First-principles data

an unsupported (111) nanosheet comprising 3 cationic layers of orthorhombic Pca21-HfO2 (4 × (2 F in place of one O) on each side of the 45 Å² cell, polar c-axis, sides named by the as-cut polarization direction) was studied in r2SCAN+rVV10 (remark: not checked against measurements; the film left that phase as it relaxed, and what it became depends on the search), where its change from the bulk in the spacing between cation layers 1 and 2 (counted from the polarization's positive face) equals 4.1 % and its change from the bulk in the spacing between cation layers 2 and 3 (counted from the polarization's positive face) equals 15.4 %.
Within r2SCAN+rVV10, an M-phase (P21/c) ZrO2 (-111) film with 5 layers of metal ions and vacuum on both sides (each face losing 1 O per 44 Å² and gaining 2 Cl for every O lost) (remark: not checked against measurements) is found to have a change from the bulk in the spacing between cation layers 1 and 2 (counted from the surface, mean of both faces) of -0.6 % and a change from the bulk in the spacing between cation layers 2 and 3 (counted from the surface, mean of both faces) of 0.3 %.
a free-standing (001)-oriented anatase TiO2 film (I41/amd, 6 cation layers thick) (2×2 cell, with 1 × (O replaced by 2 Cl) on each face per 57 Å² cell) was studied in r2SCAN+rVV10 (remark: not checked against measurements), where its change from the bulk in the spacing between cation layers 1 and 2 (counted from the surface, mean of both faces) equals -1.1 %, its change from the bulk in the spacing between cation layers 2 and 3 (counted from the surface, mean of both faces) equals 0.1 % and its change from the bulk in the spacing between cation layers 3 and 4 (counted from the surface, mean of both faces) equals 0.0 %.
Within r2SCAN+rVV10, an unsupported (100) nanosheet comprising 8 cationic layers of orthorhombic Pca21-Hf0.5Zr0.5O2 (polar axis: c, ordering: alternate Hf and Zr planes, adsorbates: none) (remark: this method missed its lab check) is found to have a change from the bulk in the spacing between cation layers 1 and 2 (counted from the polarization's positive face) of 1.1 %, a change from the bulk in the spacing between cation layers 2 and 3 (counted from the polarization's positive face) of 0.7 %, a change from the bulk in the spacing between cation layers 3 and 4 (counted from the polarization's positive face) of 0.3 %, a change from the bulk in the spacing between cation layers 4 and 5 (counted from the polarization's positive face) of 0.2 %, a change from the bulk in the spacing between cation layers 5 and 6 (counted from the polarization's positive face) of 0.3 % and a change from the bulk in the spacing between cation layers 6 and 7 (counted from the polarization's positive face) of 0.8 %.